DFT results

Crystal, Space group, System, Functional, Result
NaLaFeTaO6, "F-43m, No. 216", -, DFT (PBEsol), ρ_calc 6.819 g/cm^3
titanium platinum selenide TiPtSe4, "P2/m, No. 10", -, PBE+D3(BJ), ρ_calc 7.465 g/cm^3; ⟨dNN⟩ 2.539 Å; lattice constant a 5.645 Å; unit-cell parameter b 3.644 Å; c-axis length 6.046 Å; β angle of the conventional unit cell 91.64 degrees
Ge2C3, "R-3m, No. 166", at the lattice parameters of Si2C3, DFT-LDA, density of states within about 0.2 eV of the Fermi energy 0.150 states/eV per atom
scandium gallium nitride ScGaN2, "P3m1, No. 156", -, B3LYP, calculated band-gap energy 4.08 eV
Pt3SSe5, "P3m1, No. 156", uniaxial [11-20] strain of -0.5%, PBE+D3(BJ), lattice constant a 3.740 Å; c-axis length 14.37 Å; ρ_calc 9.685 g/cm^3; ⟨dNN⟩ 2.499 Å; minimum distance from Se to its nearest neighbors 2.506 Å; largest Se–ligand distance in the first coordination shell 2.521 Å
potassium magnesium chromium fluoride K2MgCrF7, "Imma, No. 74", -, r2SCAN meta-GGA, maximum atom-resolved spin moment 2.870 Bohr magnetons
MoSi7C8, R3m, -, r2SCAN meta-GGA, density of states within about 0.4 eV of the Fermi energy 0.114 states/eV per atom
CaMg2PBi, "P3m1, No. 156", -, DFT (PBEsol), cell volume per atom 25.1 Å³ per atom